Compound; Symmetry; System; Functional; Remark; Result
CaAgGaSb₂; No. 156; -; GGA-PBEsol; -; calculated Eg 0.00 eV
InGa₂ScN₄; No. 156; +1% uniaxial strain along [0001]; GGA-PBEsol; -; "total energy per atom referenced to zero strain 0.877 meV per atom; tension-positive uniaxial stress 2.251 GPa"
Ta2TiC3; Immm; -; DFT-LDA; doubtful: it includes the strain energy of another functional's geometry; ΔHf -0.79 eV per atom
SnSiGe2; P3m1; +1.5% uniaxial strain along [1-100]; MACE-MPA-0 (machine-learned potential); -; average volume per atom 25.4 Å³ per atom